Crystal, Space group, Functional, Result
GaLaTe2, P21/m, "a photodiode's simulation (drift-diffusion, with HSE06's gap and carriers and r²SCAN+rVV10's spectrum)", bandwidth × quantum efficiency 0.00 GHz; QE at 940 nm 0.00 %
Cd3K2Te4, Pnma, "a photodiode's simulation (drift-diffusion, with HSE06's gap and AMSET on r²SCAN's bands)", bandwidth × quantum efficiency 0.00 GHz; QE at 670 nm 0.00 %